Computed values

Crystal & Symmetry & Case & Method & Remark & Result \\
\hline
α-cristobalite SiO$_2$ (101) with silanol number α$_{OH}$ = 4.9 nm⁻² (single silanols) & - & surface O atom (bonded to Si, and to Zr of the adsorbate; 0.3 Å below the adsorbate-free surface's top heavy atom) beside the adsorbed product of the step O-Zr(C5H5)(NMe2)2* → O-ZrH(C5H5)(NMe2)* + MeN=CH2 (earlier: ZrCp(NMe2)3 binds at O-H and loses NMe2 as HNMe2), coverage 0.61 per nm² & r2SCAN on r2SCAN+rVV10 geometries & the product may have lower forms & Q$_{Bader}$ of O (ground state) -1.48 e; net Bader charge of the core-ionized oxygen atom, core-hole charge included -0.85 e \\
Si(100)-2×1 surface saturated with H–Si–Si–NH$_2$ dimers, all oriented the same way within a row & - & O atom (in C2H4O2; bonded to C, and to Si of the surface) of reacted acetic acid (inserted into a surface Si-Si bond), coverage 0.85 per nm² & r2SCAN on r2SCAN+rVV10 geometries & other products may be lower & Q$_{Bader}$ of O (ground state) -1.40 e; net Bader charge of the core-ionized oxygen atom, core-hole charge included -0.82 e; core-hole-induced increase in the adsorbate's Bader electron count (overestimates CT) 0.31 \\
monoclinic HfO$_2$ & P2$_1$/c & oxygen-tin pair (O$_{i}$–Sn$_{Hf}$), charge 0, on the O site with 3 Hf at 2.04 to 2.14 Å, atom: O with 1 O at 1.49 Å and 3 Hf at 2.17 to 2.88 Å, part of the defect & r2SCAN & - & QTAIM atomic charge of O in the ground state -0.71 e \\
bixbyite In$_2$O$_3$ & Ia-3 & substitutional magnesium impurity at the indium site, charge -1, on the In site with 6 O at 2.18 Å, atom: O with 3 In at 2.11 to 2.20 Å and 1 Mg at 2.15 Å, 2.1 Å from the defect & r2SCAN & - & QTAIM atomic charge of O in the ground state -1.33 e; change in O Bader charge relative to the perfect crystal -0.04 e \\
bare CoSi2(111), ending in a Si-Co-Si trilayer & - & O atom (in OH; bonded to H, and to Si and Co of the surface) of reacted CF3COOH (split into OH (on Co and Si) and C2F3O (on Co and Si)), coverage 0.91 per nm² & r2SCAN on r2SCAN+rVV10 geometries & other products may be lower & Q$_{Bader}$ of O (ground state) -1.42 e; net Bader charge of the core-ionized oxygen atom, core-hole charge included -0.94 e; core-hole-induced increase in the adsorbate's Bader electron count (overestimates CT) 0.44 \\
monoclinic ZrO$_2$ & - & vacancy-gallium pair (Vac$_{O}$–Ga$_{Zr}$), charge +1, on the O site with 3 Zr at 2.05 to 2.16 Å & r2SCAN & - & q$_{Bader}$(O) for one atom 1.6 Å from the defect center -1.37 e; q$_{Bader}$(O) for one atom 1.8 Å from the defect center -1.31 e; q$_{Bader}$(O) for one atom 2.1 Å from the defect center -1.31 e; q$_{Bader}$(O) for one atom 2.6 Å from the defect center -1.32 e; q$_{Bader}$(Zr) for one atom 2.7 Å from the defect center 2.62 e; q$_{Bader}$(Zr) for one atom 2.8 Å from the defect center 2.63 e \\
Mo(110) with one threefold-site O atom per two top-layer Mo atoms (2×1 periodicity) & - & O atom (bonded to H and C; donating an H bond to O) of intact adsorbed tBuCOOH, coverage 0.89 per nm² & r2SCAN on r2SCAN+rVV10 geometries & - & Q$_{Bader}$ of O (ground state) -1.22 e; net Bader charge of the core-ionized oxygen atom, core-hole charge included -0.74 e; core-hole-induced increase in the adsorbate's Bader electron count (overestimates CT) 0.59 \\
amorphous Al$_2$O$_3$ with a surface OH density of 7.2 nm⁻² & - & surface O atom (bonded to 3 Al, and to Al of the adsorbate; 1.6 Å below the adsorbate-free surface's top heavy atom) beside reacted AlMe3 (split into C2H6Al (on O) and CH3 (on Al)), coverage 0.90 per nm² & r2SCAN on r2SCAN+rVV10 geometries & one small patch, and a learned potential made the glass; the surface is metastable, as it has a lower form; other products may be lower & Q$_{Bader}$ of O (ground state) -1.69 e; net Bader charge of the core-ionized oxygen atom, core-hole charge included -0.98 e \\
gaseous tetrakis(isocyanato)silane (Si(NCO)4) & - & O atom (bonded to C; one of 4 alike), isolated molecule & r2SCAN on r2SCAN+rVV10 geometries & - & Q$_{Bader}$ of O (ground state) -1.11 e; net Bader charge of the core-ionized oxygen atom, core-hole charge included -0.61 e; range of initial-state O 1s core-level shifts among like atoms (max − min) 0.06 eV \\
ordered Hf$_{0.5}$Zr$_{0.5}$O$_2$ & Pc & oxygen vacancy defect, polar orthorhombic phase, Hf and Zr in alternate (001) planes, charge -2, on the O site with 2 Hf at 2.13 to 2.25 Å and 2 Zr at 2.13 to 2.26 Å & r2SCAN & the vacancy's electrons may be shared out unevenly & q$_{Bader}$(O) for one atom 2.6 Å from the defect center -1.37 e; mean Bader charge on 2 O atoms at 2.7 Å from the defect centre -1.35 e; q$_{Bader}$(O) for one atom 2.8 Å from the defect center -1.34 e; q$_{Bader}$(O) for one atom 2.9 Å from the defect center -1.34 e; mean Bader charge on 2 O atoms at 3.4 Å from the defect centre -1.33 e; q$_{Bader}$(O) for one atom 3.5 Å from the defect center -1.35 e \\
Ru(0001), with a quarter layer of O in hcp hollows (2×2) & - & O atom (in O2; bonded to O, and to Ru of the surface) of reacted O3 (split into O (on Ru) and O2 (on Ru)), coverage 0.99 per nm² & r2SCAN on r2SCAN+rVV10 geometries & other products may be lower & Q$_{Bader}$ of O (ground state) -0.39 e; net Bader charge of the core-ionized oxygen atom, core-hole charge included -0.31 e; core-hole-induced increase in the adsorbate's Bader electron count (overestimates CT) 0.83 \\
LiTaO3 & R3c & LiNbO3-type structure & r2SCAN & - & Bader charge of O (on the site beside 2 Ta and 2 Li) -1.30 e; Bader charge of Li (on the site beside 6 O) 0.91 e; Bader charge of Ta (on the site beside 6 O) 2.98 e \\
InGaZnO$_4$ & P2/m & tungsten-nitrogen pair (W$_{In}$–N$_{O}$), Ga and Zn ordered in rows, charge +2, on the In site with 6 O at 2.17 to 2.23 Å and the O site with 1 Ga at 1.94 Å and 3 In at 2.21 to 2.23 Å & r2SCAN & - & q$_{Bader}$(O) for one atom 3.3 Å from the defect center -1.27 e; mean Bader charge on 2 O atoms at 3.4 Å from the defect centre -1.27 e; mean Bader charge on 2 In atoms at 3.5 Å from the defect centre 1.95 e; mean Bader charge on 2 O atoms at 3.6 Å from the defect centre -1.30 e \\
anatase TiO$_2$ & I4$_1$/amd & hydrogen-vacancy pair (H$_{i}$–Vac$_{O}$), charge +1, atom: O with 3 Ti at 1.85 to 2.01 Å, 3.8 Å from the defect & r2SCAN & the H fills the vacancy & QTAIM atomic charge of O in the ground state -1.15 e; change in O Bader charge relative to the perfect crystal 0.01 e \\
monoclinic Ga$_2$O$_3$ & - & substitutional fluorine impurity at the oxygen site, charge +1, on the O site with 3 Ga at 1.84 to 1.94 Å & r2SCAN & - & q$_{Bader}$(O) for one atom 3.1 Å from the defect center -1.30 e \\
bare TiN (100) substrate & - & O atom (bonded to Ru, and to Ti of the surface; one of 4 alike) of intact adsorbed RuO4, coverage 0.86 per nm² & r2SCAN on r2SCAN+rVV10 geometries & partly dissociated, with a bond stretched by over 18% & Q$_{Bader}$ of O (ground state) -0.95 e; net Bader charge of the core-ionized oxygen atom, core-hole charge included -0.66 e; core-hole-induced increase in the adsorbate's Bader electron count (overestimates CT) 0.80 \\